Calculated properties

| Formula | Space group | System | experimental value | Functional | Result |
|---|---|---|---|---|---|
| akimotoite (MgSiO$_3$) | - | +1.5% biaxial strain in the (11-20) plane | unstrained MgSiO3 (enstatite, Pbca): band gap = 8.8 eV (300 K, normal-incidence specular reflectance) | TASK | calculated direct band gap 8.704 eV |
| Mn$_2$CoFe$_3$ | Cmmm | - | - | SevenNet-l3i5 (machine-learned potential) | Voigt–Reuss–Hill shear modulus 117.1 GPa; isotropic Young's modulus in the Voigt–Reuss–Hill (VRH) scheme 310.9 GPa; Voigt-Reuss-Hill Poisson ratio ν$_{VRH}$ 0.327; longitudinal wave velocity of the polycrystalline aggregate 7.245 km s⁻¹; shear sound speed (polycrystalline) 3.670 km s⁻¹; Debye temperature derived from elastic moduli 555.7 K |